Calculations on SbS2 (space group C2/m, monoclinic) with r2SCAN+rVV10 yield an enthalpy of formation of -0.23 eV atom⁻¹.